Calculated properties

melt-quenched amorphous InGaZnO₄ (quench rate 270 K/ps), O atom (bonded to 3 In; 3.79 Å from the defect) at an O vacancy holding one H (charge +1; as H on metal; the missing O was bonded to 2 In and 1 Ga; nearest metals Ga at 1.9 Å, In at 2.3 Å, In at 2.6 Å, Zn at 2.8 Å and In at 3.1 Å) by LAK on r2SCAN geometries (remark: such values missed their lab check; a learned potential made the glass) → quadrupole coupling C_Q of ¹⁷O 4.24 MHz
gas-phase electron–SnI₂ collision process yielding the SnI⁺ fragment ion, a neutral I atom and 2 free electrons by B2GP-PLYP-D3(BJ)//ωB97X-D3(BJ) (remark: not checked against measurements) → thermochemical threshold energy at 0 K 9.64 eV
Rh₈₀Al₂₀ with an amorphous structure, generated by melt quenching by GGA-PBEsol (remark: one sample is partly crystalline; a learned potential made the glass) → density 10.5 g/cm³
gas-phase oxidative addition IrCp(CO) + NH3 → IrH(NH2)Cp(CO) by transition-state theory with Eckart tunneling on CCSD(T)//ωB97X-D3(BJ) (remark: the same calculation in ωB97M-V missed its lab check on rates; needs a change of spin, so may be far slower; overstated, as the saddle lies below the reactants; may be far slower at low pressure; strong spin-orbit coupling is left out; its basis overbinds saddles with such heavy atoms, so the barrier is probably too low) → log10 of the rate constant in cm³ molecule⁻¹ s⁻¹ (100 °C, singlet path, high-pressure limit) -9.3, log10 of the rate constant in cm³ molecule⁻¹ s⁻¹ (200 °C, singlet path, high-pressure limit) -9.2, log10 of the rate constant in cm³ molecule⁻¹ s⁻¹ (300 °C, singlet path, high-pressure limit) -9.3, log10 of the rate constant in cm³ molecule⁻¹ s⁻¹ (400 °C, singlet path, high-pressure limit) -9.6
rutile-type TiO₂ with 1 La and 1 Sb substituted on the Ti sublattice per 8-formula-unit cell, lowest-energy ordering found, stress-free lattice, symmetry C2, ideal rutile axes chosen so that a ≤ b, single domain, mechanically clamped response at 0 K by GGA-PBEsol (remark: the same calculation in r2SCAN+rVV10 missed its lab check; the rutile cell is partly reconstructed; functionals give different forms of the rutile cell; the cell is polar, so this may be a frozen ferroelectric's response; undoped rutile TiO2 comes out much too soft) → permittivity between fields of ±1 MV/cm (along c) 50.3, polarization induced by 1 MV/cm (along c) 4.37 μC/cm², energy density stored at 1 MV/cm (along c) 2.15 J/cm³
cubic ScB₁₂ by r2SCAN+rVV10//rev-vdW-DF2 (remark: not checked against measurements; counts from a magnetic state of an element, which rev-vdW-DF2 finds nonmagnetic) → energy of formation -0.2 eV/atom
β-Si₃N₄(0001) with 6.0 OH/nm² and 6.0 NH/nm², reaction O-H* + HfCpCl3 → O-Hf(C5H5)Cl2* + HCl (HfCpCl3 = trichloro(cyclopentadienyl)hafnium), 1.50 nm² slab cell, gas phase at 10 Pa by transition-state theory on r2SCAN+rVV10 (remark: this method missed its lab check on sticking probabilities; the slab has a lower form) → log10 of the reverse rate constant in s⁻¹ (250 °C) 12.2, log10 of the reaction probability per collision (250 °C) -4.8
amorphous SiCN:H with a hydrogen content of 39 at.% (simulation cell Si₃₆N₂₂C₂₈H₅₄), reaction Si-C + HBr → Si-Br + H-C of one molecule with one Si-C bond, at one 1.89 Å bond picked for a low transition state, with the attacked Si bonded to 1 H, 2 N and 1 C, and the leaving C to 1 H and 3 Si at angles of 99°, 112° and 124° to the bond, at the transition state by r2SCAN+rVV10 (remark: the glass is a bond-switching model; the highest of 2 saddles) → imaginary wavenumber with the rest of the glass held still 1005 cm-1, distance from the attacked Si to the leaving C 2.02 Å, distance from the attacked Si to the molecule's Br 3.36 Å, distance from the molecule's Br to the transferred H 1.76 Å, distance from the leaving C to the transferred H 1.49 Å